formula	space group	case	functional	remark	result
MgNiN	P4_2/mmc	Sn_Mg center, on 1 of 8 sublattice sites	DFT-LDA	-	density of electronic states g(E) within roughly 0.4 eV on either side of the Fermi level 0.581 states/eV per atom
CoPt2Ni3	P-3m1	(10-10)-oriented surface, d_slab = 4.6 Å	DFT (r2SCAN)	-	surface energy σ 2.0 J/m2
Hf6InSb	Pm-3	-	DFT (r2SCAN)	-	density of electronic states g(E) within roughly 0.4 eV on either side of the Fermi level 1.020 states/eV per atom
Ba2BiI	R-3m	-	hybrid DFT (HSE06)	doubtful: it includes the strain energy of another functional's geometry	E_form -1.6 eV atom⁻¹
NiCu15	P-6m2	neutral V_Cu center (site 1 of 5), 48 atoms per supercell	r2SCAN+rVV10	-	density of electronic states g(E) within roughly 0.4 eV on either side of the Fermi level 0.354 states/eV per atom
Rb3KSn2I12	P1	-	DFT (r2SCAN)	-	electron effective mass 0.61 m₀
IrSnS4	C2/m	two-dimensional crystal, 1 monolayer	r2SCAN+D3(BJ)	-	E_form -0.4 eV atom⁻¹
MoGeSi	P4/nmm	(101)-oriented surface, d_slab = 12.4 Å	DFT (r2SCAN)	-	density of electronic states g(E) within roughly 0.2 eV on either side of the Fermi level 0.353 states/eV per atom
double perovskite Sr2YSbO6	-	(010)-oriented surface, d_slab = 11.7 Å	HISS+SOC	-	theoretical direct band gap 4.606 eV
ScNbRuRh	F-43m	-	DFT (PBEsol)	-	lowest zone-center optical phonon frequency (negative if imaginary) 152.8 1/cm
LuCuSi	P6_3/mmc	(11-20)-oriented surface, d_slab = 4.1 Å	N12	doubtful: it includes the strain energy of another functional's geometry	surface energy σ 1.7 J/m2
SrAuP	I4_1md	(100)-oriented surface, d_slab = 10.7 Å	DFT (r2SCAN)	-	avg. NN distance rNN 2.653 Å; slab thickness between the outermost nuclei 9.033 Å; closest atom–atom distance 2.334 Å